DFT results

## the gas-phase reaction Si(CH3)2(N(CH3)2)2 + cyclo[OSiH2OSiH2] → Si(CH3)2(N(CH3)2)(OSiH2OSiH2N(CH3)2), second reactant: a molecular model of a siloxane ring of two Si; surface modeled: silica
ωB97M-V//ωB97X-D3(BJ) results
remark: not checked against measurements
heat of reaction ΔH at 298 K: -163.7 kJ mol⁻¹
free enthalpy of reaction Δ$_r$G at 100 °C and 1 bar: -104.3 kJ mol⁻¹
free enthalpy of reaction Δ$_r$G at 200 °C and 1 bar: -87.4 kJ mol⁻¹
free enthalpy of reaction Δ$_r$G at 300 °C and 1 bar: -70.5 kJ mol⁻¹
free enthalpy of reaction Δ$_r$G at 400 °C and 1 bar: -53.5 kJ mol⁻¹

## gas-phase reaction CrO2Et2 → CrO2HEt + C2H4
CCSD(T)//PBE0-D3(BJ) results
remark: not checked against measurements
heat of reaction at 298 K (ΔH, negative if exothermic): 111.9 kJ mol⁻¹

## the gas-phase reaction CH3C(O)NCH2 → CH2CO + CH2NH
ωB97M-V//PBE0-D3(BJ) results
remark: not checked against measurements
ΔH$_{rxn}$ at 298 K: 117.0 kJ mol⁻¹

## gas-phase reaction Al(N(CH3)2)(C2H5)2 → Al(N(CH3)2)(C2H5)(CH2) + CH3
r²SCAN-D4//PBE0-D3(BJ) results
remark: not checked against measurements
ΔH$_{rxn}$ at 298 K: 306.9 kJ mol⁻¹

## gas-phase reaction Rh(C5Me5)(cod) + H2 → RhH(cod) + C5Me5H, cod: 1,5-cyclooctadiene
ωB97M(2)//PBE0-D3(BJ) results
remark: not checked against measurements; far from the other functionals
heat of reaction at 298 K (ΔH, negative if exothermic): 257.3 kJ mol⁻¹

## gas-phase reaction TaCl4(OiPr) → TaCl4(OH) + propene
PBE0-D3(BJ) results
remark: not checked against measurements
heat of reaction at 298 K (ΔH, negative if exothermic): 99.3 kJ mol⁻¹
ΔS(298 K, 1 bar) for the reaction: 177 J/(mol K)

## gas-phase reaction N2H4 → NHNH + H2
ωB97M-V//PBE0-D3(BJ) results
remark: not checked against measurements
ΔH$_{rxn}$ at 298 K: 112.2 kJ mol⁻¹

## the gas-phase reaction Al(CH3CH(CH2)CH3)2Br → AlH(CH3CH(CH2)CH3)Br + CH3C(CH2)CH3
r²SCAN-D4//PBE0-D3(BJ) results
remark: the same calculation in ωB97M-V missed its lab check
ΔH$_{rxn}$ at 298 K: 111.2 kJ mol⁻¹

## the gas-phase reaction GeCl3(OEt) → GeCl3(OH) + C2H4
ωB97M(2)//PBE0-D3(BJ) results
remark: not checked against measurements
heat of reaction at 298 K (ΔH, negative if exothermic): 65.0 kJ mol⁻¹

## gas-phase reaction As(NEt2)3 + H2O → As(NEt2)2(OH) + HNEt2
r²SCAN-D4//PBE0-D3(BJ) results
remark: not checked against measurements
heat of reaction at 298 K (ΔH, negative if exothermic): -30.0 kJ mol⁻¹

## protonolysis reaction GeH$_4$(g) + HCl(g) → GeH$_3$Cl(g) + H$_2$(g)
ωB97M-V//ωB97X-D3(BJ) results
heat of reaction ΔH at 298 K: -53.2 kJ mol⁻¹
free enthalpy of reaction Δ$_r$G at 100 °C and 1 bar: -49.7 kJ mol⁻¹
free enthalpy of reaction Δ$_r$G at 200 °C and 1 bar: -49.1 kJ mol⁻¹
free enthalpy of reaction Δ$_r$G at 300 °C and 1 bar: -48.7 kJ mol⁻¹
free enthalpy of reaction Δ$_r$G at 400 °C and 1 bar: -48.4 kJ mol⁻¹

## gas-phase reaction SnMe3(NEt2) → SnHMe3 + EtN=CHMe
CCSD(T)//PBE0-D3(BJ) results
remark: not checked against measurements
heat of reaction at 298 K (ΔH, negative if exothermic): 74.2 kJ mol⁻¹